Simulation summary

the transition state for diffusion of F into the Ni/Si-terminated NiSi(010) surface, axes b < a < c, 1.7 F atoms/nm², between its most stable site up to 2.15 Å deep and that 2.15 to 4.3 Å deep / rev-vdW-DF2 (remark: rough, as the saddle is mainly a motion of other atoms; the saddle leads to a state with a displaced host atom) / vibrational frequency of F in the fixed host (lower of two modes across the path) 236 cm⁻¹ / vibrational frequency of F in the fixed host (higher of two modes across the path) 412 cm⁻¹
F occupying an interstitial site under the N-terminated (10-11) surface of epsilon-TaN, adsorbate density 9.5 F nm⁻² (8/cell), lowest-energy position of the weakest-bound atom for depths from 2.15 to 4.3 Å, remaining adsorbates on the surface / rev-vdW-DF2 / vibrational frequency of F in the fixed host (lowest of three modes) 513 cm⁻¹ / vibrational frequency of F in the fixed host (middle of three modes) 522 cm⁻¹ / vibrational frequency of F in the fixed host (highest of three modes) 530 cm⁻¹
interstitial fluorine impurity just beneath the (111) face of copper, most favorable subsurface site in the top 2.15 Å for the most weakly adsorbed atom at a coverage of 5.9 F atoms per nm² (3 per supercell), the rest left on the surface / rev-vdW-DF2 (remark: a host atom moved far off its site; metastable, as a structure with another adatom moved lies lower) / vibrational frequency of F in the fixed host (lowest of three modes) 141 cm⁻¹ / vibrational frequency of F in the fixed host (middle of three modes) 224 cm⁻¹ / vibrational frequency of F in the fixed host (highest of three modes) 316 cm⁻¹
interstitial fluorine impurity just beneath the (10-10) face of ruthenium, most stable subsurface site at depths of 2.15 to 4.3 Å, 1.4 F per nm² / rev-vdW-DF2 / vibrational frequency of F in the fixed host (lowest of three modes) 290 cm⁻¹ / vibrational frequency of F in the fixed host (middle of three modes) 423 cm⁻¹ / vibrational frequency of F in the fixed host (highest of three modes) 518 cm⁻¹
F in-diffusion saddle point for the Sc termination of ScSi(010), axes c < a < b, the most weakly bound atom of an adsorbed layer of 5.2 F atoms/nm² (3 per cell), with the others left on the surface, between its most stable site on the surface and that up to 2.15 Å deep / rev-vdW-DF2 (remark: the saddle leads to a state with another adatom moved) / vibrational frequency of F in the fixed host (lower of two modes across the path) 257 cm⁻¹ / vibrational frequency of F in the fixed host (higher of two modes across the path) 389 cm⁻¹
one fluorine atom introduced into the amorphous Ti42C17N41 structure, most stable position in a single cell, titanium neighbors at 2.06, 2.10 and 2.20 Å / r²SCAN (remark: a most stable site has a host atom moved to another place, and a lower one may have been missed; a learned potential made the glass) / vibrational frequency of F in the fixed host (lowest of three modes) 212 cm⁻¹ / vibrational frequency of F in the fixed host (middle of three modes) 294 cm⁻¹ / vibrational frequency of F in the fixed host (highest of three modes) 408 cm⁻¹